Computed values

formula  case  theory  remark  result
the reaction CH2CCHC* + O* → CHCCHC* + OH* on Rh(111)  -  r2SCAN+rVV10//rev-vdW-DF2  the same calculation in rev-vdW-DF2 missed its lab check; the slab's lower magnetic state isn't used  activation barrier from the separately adsorbed reactants 1.67 eV
reaction Ru(cymene)(tmm)* + O* → Ru(cyclo[C(CH(CH3)2)CHCHC(CH2)CHCH])(tmm)* + OH* on Ru(0001)  cymene: p-cymene, tmm: trimethylenemethane  rev-vdW-DF2  this method missed its lab check  activation barrier from the separately adsorbed reactants 1.41 eV
Langmuir–Hinshelwood step NH<sub>3</sub>* + O* → NH<sub>2</sub>* + OH* on the (110) surface of Mo precovered with 10.7 O per nm²  1.12 nm² of surface per periodic cell  optB88-vdW//rev-vdW-DF2  the same calculation in rev-vdW-DF2 missed its lab check on clean surfaces' barriers; the layer has a lower arrangement that the search missed; the layer rearranges into a higher form than its reference, and a lower one may exist  activation barrier from the separately adsorbed reactants 1.30 eV; reverse activation barrier from the separately adsorbed products 1.05 eV; energy of the transition state less that on the clean surface, both relative to the gas 0.63 eV
Co(0001) surface reaction Cp + O → cyclo[CCHCHCHCH] + OH (all species adsorbed)  -  optB88-vdW//rev-vdW-DF2  the same calculation in rev-vdW-DF2 missed its lab check  activation barrier from the separately adsorbed reactants 1.45 eV
SiH<sub>4</sub>* + Cl* → SiH<sub>3</sub>* + HCl* on Cu(111)  -  RPBE//rev-vdW-DF2  -  activation barrier from the separately adsorbed reactants 0.84 eV
reaction Al(N(CH3)2)* + H* → Al* + HN(CH3)2* on Al-terminated γ-TiAl(110)  -  rev-vdW-DF2  this method missed its lab check  activation barrier from the separately adsorbed reactants 1.66 eV
reaction MoOCl4* + SiH3* → MoOCl3* + SiH3Cl* on Si-terminated hexagonal MoSi2(10-11)  -  rev-vdW-DF2  this method missed its lab check; close to its periodic image, so may depend on the cell's size; only an estimate, as no saddle converged; further bonds break past the saddle  activation barrier from the separately adsorbed reactants 1.72 eV
reaction Al(CH3CH(CH2)CH3)3* + TiCpCl3* → Al(CH3CH(CH2)CH3)3Cl* + TiCpCl2* on Al-terminated Al3Ti(110)  -  optB88-vdW//rev-vdW-DF2  the same calculation in rev-vdW-DF2 missed its lab check; only an estimate, as no saddle converged  activation barrier from the separately adsorbed reactants 0.35 eV
surface reaction between IrCl(CO)<sub>3</sub>* and Si(CH<sub>3</sub>)<sub>3</sub>* giving Ir(CO)<sub>3</sub>* and SiCl(CH<sub>3</sub>)<sub>3</sub>* on iridium (111)  -  optB88-vdW//rev-vdW-DF2  the same calculation in rev-vdW-DF2 missed its lab check  activation barrier from the separately adsorbed reactants 1.30 eV
surface reaction RuH<sub>2</sub>_ads + H_ads → RuH_ads + H<sub>2</sub>_ads on Ru/Si-terminated CsCl-structure RuSi(110)  -  r2SCAN+rVV10//rev-vdW-DF2  the same calculation in rev-vdW-DF2 missed its lab check; the path may rise further; only an estimate, as no saddle converged  activation barrier from the separately adsorbed reactants 0.65 eV
step NH<sub>3</sub>* + O* → NH<sub>2</sub>* + OH* on the Ni-terminated δ-Ni<sub>2</sub>Si(100) surface (axis setting b < a < c)  -  optB88-vdW//rev-vdW-DF2  the same calculation in rev-vdW-DF2 missed its lab check  activation barrier from the separately adsorbed reactants 0.68 eV
conversion of RhCl(CO)<sub>2</sub>* + Al* to Rh(CO)<sub>2</sub>* + AlCl* over RhAl(110) with a mixed Al–Rh termination  -  r2SCAN+rVV10//rev-vdW-DF2  the same calculation in rev-vdW-DF2 missed its lab check; close to its periodic image, so may depend on the cell's size  activation barrier from the separately adsorbed reactants 0.44 eV